Calculated properties

P substituting for O in ZnO (F-43m) (1 in 16) was studied in r²SCAN, where its net spin moment of the cell equals 1 μB and its largest spin moment on one atom equals 0.277 μB.

Within LAK, Si-site Sb (site 2 of 2) in MgBeSi2P4 (I-4, tetragonal) (1/10 substitution) is found to have a net spin moment of the cell of 0.999 μB and a largest spin moment on one atom of 0.099 μB.